DFT results

Crystal; Space group; System; Functional; Remark; Result
gallium(III) phosphide; -; substitutional Zr on the Ga site, spin-polarized, total moment 0 μB at charge state +1 and 1 μB at charge state 0; DD-r²SCAN; such values missed their lab check; "vertical PL energy, conduction band electron captured by the defect at q = +1 0.93 eV; optical ionization energy (vertical) for electron detrapping from charge 0 1.13 eV; photon energy of vertical emission on hole capture at charge 0, if radiative 1.22 eV; vertical hole photoionization energy of the defect in charge state +1 1.43 eV"
amorphous In-Ga-Zn oxide (In:Ga:Zn = 1:3:6); -; "Zn atom (bonded to 4 O; 2.65 Å from the defect) at interstitial H (charge +1; as a hydroxyl; nearest metals Zn at 2.4 Å, Zn at 2.4 Å, Zn at 2.6 Å, Ga at 2.8 Å and Zn at 2.8 Å)"; r²SCAN; "such values missed their lab check; a learned potential made the glass; includes a lasting rearrangement of the glass"; "C_Q (e²qQ/h) of ⁶⁷Zn -18.2 MHz; EFG asymmetry parameter η 0.83"
CoSi₂(001)/Pca2_1-Hf₀.₅Zr₀.₅O₂(001)/CoSi₂(001) junction in short circuit with Si termination of both electrodes; -; 8 cation planes thick, ordered alloy, fluorite-type CoSi2 strained to fit the film, abrupt single-domain model, polarization counted from cubic fluorite, with 1/2 O added and 1/2 H added for each outermost cation at its top interface, polarized toward the top interface, planes counted from the interface that the polarization points away from; r²SCAN+rVV10; "not checked against measurements; the electrode is strained by up to 5.1%; an electrode reconstructed"; "mean cation Bader charge q_Bader in cation plane 7 2.67 e; mean cation Bader charge q_Bader in cation plane 8 2.60 e"
sphalerite-structure AlN:(B,Y) with 8.33 at.% B and 8.33 at.% Y relative to all cations; -; fully relaxed, single Al₄₀B₄Y₄N₄₈ SQS; r²SCAN+rVV10; not checked against measurements; total energy difference with respect to the wurtzite phase 51.6 meV per formula unit
rutile stannic oxide; -; substitutional In on the Sn site, charge 0, spin 1/2, about Cs symmetry, nucleus: O with 2 Sn at 2.15 to 2.17 Å and 1 In at 2.29 Å, with the most spin; r²SCAN on HSE06 geometries; -; "¹⁷O C_Q -7.55 MHz; spin density integrated over the atom's Voronoi cell 0.625 electrons"
indium(III) nitride; -; substitutional W on the In site, net charge +3 e; HSE06 (partly with r²SCAN force constants) + T-matrix; "not checked against measurements; the defect's scattering is probably a little low; a charged defect's resonance can depend on the cell's size; from a small supercell, whose images affect the defect strongly"; lowest phonon resonance frequency (sharp or broad resonance) in the scattering phase shifts 4.9 THz
HfAl₂O₅ (amorphous); -; one Ar atom, static structure, most stable location in one simulation box, center-to-nearest-atom distance in undisturbed glass: 2.27 Å, shortest contact: Ar···O 2.67 Å; r²SCAN+rVV10; a learned potential made the glass; "atoms-in-molecules (AIM) charge on argon -0.04 e; max. glass-atom displacement 0.42 angstrom; distortion energy of the glass matrix 0.42 eV"
substitutional Ga on the Cu site in amorphous Cu₅₀Ta₅₀; -; site average; RPBE on r²SCAN geometries; "the same calculation in r2SCAN missed its lab check; a learned potential made the glass; only 2 sites gave a value; sites were chosen for an easy hop of the host's atom"; Q − Q_self for the vacancy hop, with Cu as the self-diffusing atom (barrier difference less binding) -0.24 eV
F on O's site in amorphous In-Ga-Zn oxide (In:Ga:Zn = 1:3:2); -; at an O site originally bonded to Ga at 1.84 Å, Ga at 1.85 Å, Zn at 1.99 Å; HISS; "a learned potential made the glass; not checked against measurements; one site in one model; one of its charges may have a lower form; the ion has left its site, so it's more like an interstitial near a neutral vacancy; it settled at another place or with other bonds"; E_c − ε(+1/−1) 0.06 eV
electron-induced ion-pair dissociation of gaseous SeH(NiPr₂) into the SeH⁻ anion and a rearranged NiPr₂⁺ cation; -; -; PBE0-D3(BJ)//ωB97X-D3(BJ); not checked against measurements; thermochemical threshold at 0 K 4.44 eV
a regular Si-Si bond with added H and Cl near the interface of SiO2 on Si0.75Ge0.25(001) strained to Si; -; 1.6 Å into the Si0.75Ge0.25 from interface 1; HISS; "one site in one model; shallow levels aren't counted"; charge state with the lowest formation energy at every Fermi level in the Si₀.₇₅Ge₀.₂₅ gap 0.00 e
alpha-quartz silicon dioxide; -; substitutional Tc on the Si site, overall spin moment 3 μB when the defect charge is -2, 4 μB when it is -3, metastable arrangement when it is -2; HISS + one-dimensional multiphonon theory with HSE06 coupling; "an unsure charge correction; the repulsion is overstated; such values missed their lab check badly, and real capture can be far faster"; electron capture cross-section σ_n at room temperature via direct multiphonon emission, defect charge q = -2 before capture 2.9e-23 cm²
a single Co adatom on Cu(100) with Ge in a quarter of its top layer; -; -; r²SCAN+rVV10; "not checked against measurements; the adatom is metastable, as it's lower once it enters or rearranges the surface; the added element's arrangement is assumed"; "lowest hopping diffusion barrier 0.696 eV; adatom–substrate atom exchange barrier 0.363 eV"
reaction HCOOH* → HCO* + OH* on Ir(111) precovered with 1.9 hfac per nm²; -; 1.61 nm² cell, hfac: hexafluoroacetylacetonate; harmonic transition-state theory on rev-vdW-DF2; this method missed its lab check on clean surfaces' barriers; "log10(k_1/s⁻¹), forward step, T = 200 °C 6.9; log10(k_1/s⁻¹), forward step, T = 300 °C 7.7; log10(k_1/s⁻¹), forward step, T = 400 °C 8.3"
MoOCl4 adsorbed on Si-terminated tetragonal MoSi2(112) precovered with 3.2 N(CH3)2 per nm²; -; 1.24 nm² cell; RPBE//rev-vdW-DF2; the same calculation in rev-vdW-DF2 missed its lab check on clean surfaces; binding energy to the surface (negative if bound) -0.28 eV
ferroelectric Pca2_1 Hf₀.₅Zr₀.₅O₂(001) film sandwiched between Mo(110) electrodes under short-circuit conditions; -; 8-cation-plane ordered-alloy film, bcc Mo electrodes strained to the film's in-plane lattice, abrupt monodomain model, P referenced to cubic fluorite, top electrode's interfacial plane replaced by Ta; r²SCAN+rVV10; "not checked against measurements; such voltages were far off in lab checks, mostly with the wrong sign"; V_bi at D = 0 (top electron barrier minus bottom) -0.27 V
In-Ga-O in the amorphous phase (In:Ga at. ratio 1:2); -; "O atom (of a hydroxyl; neighbours Ga at 1.83 Å (which has 4 O), In at 2.19 Å (6 O); H at 0.974 Å; 0.97 Å from the defect) at interstitial H (charge -1; as a hydroxyl; nearest metals Ga at 2.5 Å, In at 2.7 Å, Ga at 2.8 Å, Ga at 3.0 Å and In at 3.1 Å)"; LAK ΔSCF on r²SCAN geometries; "a learned potential made the glass; metals trap two of the electrons, and in HSE06 such forms are almost never as stable as charge +1; without the cell's charged background, about 0.2 eV higher per unit of positive charge"; O 1s core-level shift (CLS) from the mean O binding energy in the pristine film 1.16 eV
HZO; #7; C–C defect pair (C_O–C_O), polar orthorhombic phase, Hf and Zr in alternate (001) planes, charge +1, spin 1/2, on the O site with 2 Hf and 2 Zr at a mean 2.19 Å and the O site with 2 Hf and 2 Zr at a mean 2.19 Å, about C1 symmetry, nucleus: O with 2 Hf at 2.11 to 2.24 Å and 2 Zr at 2.12 to 2.37 Å, 3.5 Å from the atom with the most spin; HSE06; this charge is never the stable one; "¹⁷O hyperfine coupling (A_xx + A_yy + A_zz)/3 -12.2 MHz; ¹⁷O anisotropic HFCC A_aniso (A∥ = A_iso + 2A_aniso) -3.42 MHz; ¹⁷O C_Q -1.21 MHz; EFG asymmetry parameter η 0.25; spin density integrated over the atom's Voronoi cell 0.027 electrons; s contribution to the site's PAW-sphere spin magnetisation 0.001 electrons"
β-gallia; -; Sn–F defect pair (Sn_Ga–F_O), 0 charge state, on the oxygen site coordinated by 3 Ga at 1.84 to 1.94 Å and the gallium site coordinated by 6 O at 1.94 to 2.07 Å; r²SCAN; -; "Bader charge of one O atom 3.3 Å from the defect center -1.29 e; Bader charge of one Ga atom 3.4 Å from the defect center 1.92 e; avg. Bader charge (4 O sites, 3.5 Å from defect center) -1.30 e; Bader charge of one Ga atom 3.9 Å from the defect center 1.92 e; Bader charge of one O atom 4.2 Å from the defect center -1.31 e"
h-boron nitride; #194; H–C defect pair (Hᵢ–C_B), at the measured lattice, charge +1, spin 1/2, about C3v symmetry, nucleus: C with 1 H at 1.20 Å and 3 N at 1.43 Å, part of the defect, 1.2 Å from the atom with the most spin; r²SCAN on HSE06 geometries; "this charge is never the stable one; in a test radical the isotropic part was over 25% off the all-electron value"; "A_iso(¹³C) 3.25 MHz; dipolar ¹³C hyperfine coupling constant T (A∥ = a_iso + 2T) 13.8 MHz"
a Ga vacancy with added H near the interface of Al2O3 on GaN(0001); -; 0.8 Å into the GaN from interface 1, the Ga face, (0001), of GaN against Al2O3; HSE06; "one site in one model; the defect moves or rebonds away from this site; includes a wider rearrangement of the stack; not checked against measurements"; reaction energy ΔE of passivation by atom exchange with H₂ molecules, for a Fermi level in the middle of the GaN band gap (ΔE < 0 if exothermic) -2.49 eV
polar Pca2₁ phase of Hf₀.₅Zr₀.₅O₂ with 12.5 cat.% Y and compensating vacancies on 3.12% of O sites; -; epitaxially strained to the (111) plane of the polar phase at -2% biaxial strain, in its own lowest-energy orientation, single Hf₁₄Zr₁₄Y₄O₆₂ SQS; r²SCAN+rVV10; -; "cell volume divided by the number of cation sites 33.61 Å3; mean biaxial stress (tension positive) -6.0 GPa"
amorphous In-Ga oxide (In:Ga = 1:5); -; "In atom (with a share of the trapped electrons; neighbours O at 2.09, 2.11, 2.25 and 2.33 Å; nearest metal Ga at 2.63 Å; 2.56 Å from the defect) at interstitial H (charge -1; as a hydroxyl; nearest metals Ga at 2.4 Å, In at 2.6 Å, Ga at 2.6 Å, Ga at 2.9 Å and In at 3.2 Å)"; r²SCAN; "a learned potential made the glass; metals trap two of the electrons, and in HSE06 such forms are almost never as stable as charge +1; includes a lasting rearrangement of the glass"; excess s-electron population in the atomic sphere over that of the same atom in the absence of the defect 0.10
near-surface diffusion of F away from the bulk in Si/Ti-terminated TiSi(210); -; axes b < c < a, the most weakly bound atom of an adsorbed layer of 5.1 F atoms/nm² (5 per cell), with the others left on the surface, from its most stable site 2.15 to 4.3 Å deep to that up to 2.15 Å deep; RPBE on rescaled rev-vdW-DF2 geometries; not checked against measurements; effective barrier for the overall process, ZPE not included 0.82 eV
gas-phase dissociation MnEt(CO)4 → Mn(CO)4 + C2H5; -; -; r²SCAN-D4//ωB97X-D3(BJ); "not checked against measurements; a ground state's spin is unsure"; BDE at 0 K 2.49 eV
4H-silicon carbide; -; Ti interstitial defect, 4H polytype, charge +4, atom: Si with 4 C at 1.77 to 2.10 Å and 1 Ti at 2.34 Å, 2.3 Å from the defect; r²SCAN; -; "ground-state q_Bader(Si) 2.62 e; change in Si Bader charge relative to the perfect crystal -0.11 e"
uncoated GaN(10-10) substrate; -; ordered monolayer of the amine C18H39N (R-NH2 → RNH2*, R = octadecyl), coverage 3.04 molecules nm⁻², 1 per surface cell; optB88-vdW on rev-vdW-DF2 geometries; "not checked against measurements; protons moved, so the layer isn't quite the equation's product"; grafting energy per molecule from the vapour onto the ungrafted surface (favourable when negative) -4.12 eV
ferroelectric Pca2_1 Hf₀.₅Zr₀.₅O₂(111) film sandwiched between Ru(0001) electrodes under short-circuit conditions; -; 6 cation planes thick, ordered alloy, hcp Ru strained to fit the film, abrupt single-domain model, polarization counted from cubic fluorite, with Zr in place of all the outermost cations at its top interface, polarized away from the top interface; PBEsol on r²SCAN+rVV10 geometries; not checked against measurements; electric field across the film thickness (negative when opposing the polarisation) 1.1 MV/cm
In-Ga-O in the amorphous phase (In:Ga at. ratio 2:1); -; 48 In atoms, pristine structure from quench run 5; LAK on r²SCAN geometries; "such values missed their lab check, which had only other elements; a learned potential made the glass"; "mean absolute ¹¹⁵In quadrupolar coupling constant C_Q over all sites 190 MHz; mean absolute ¹¹⁵In quadrupolar coupling constant C_Q over the 15 sites coordinated by 5 O atoms 181 MHz; mean absolute ¹¹⁵In quadrupolar coupling constant C_Q over the 29 sites coordinated by 6 O atoms 194 MHz; mean absolute ¹¹⁵In quadrupolar coupling constant C_Q over the 3 sites coordinated by 7 O atoms 154 MHz"
Si at the fcc Al Σ13 (510)[001] symmetric tilt boundary; -; solute at the Al site with the most free volume, 1 atom per 1.22 nm²; r²SCAN; "this method missed its lab check; the solute relaxes over 1 Å off that site"; segregation energy from substitutional solution in bulk aluminum (negative when the solute is bound) -0.09 eV
single Ru adatom on Sb-substituted Ta(110) (Sb in 1/4 of the top layer); -; -; PBEsol; "not checked against measurements; the adatom is metastable, as it's lower once it enters or rearranges the surface; probably depends on the cell's size; the added element's arrangement is assumed"; adatom–substrate atom exchange barrier 0.662 eV
the aqueous cleavage of the Ta-O bond of TaO(OH)2-OTaO(OH)2 (a cluster model of Ta2O5) by acid hydrolysis with H3O⁺; -; 6 further explicit waters, etchant at 1 mol/L, hydrolysis; r²SCAN-D4/SMD//B3LYP-D4; "this method missed its lab check; the metal has fewer neighbors than in many solids, so may react far more easily than its film; the metal may hold too few waters; ωB97M-V's barriers on metals are below measured ones; forms with a further bridge, which can be much lower, were left out"; "overall free-energy barrier ΔG‡ (25 °C, largest climb from the reactants or any earlier minimum) 65.5 kJ mol⁻¹; common logarithm of the transition-state theory (TST) rate per bond per second in 1 molar etchant at 25 °C 1.3"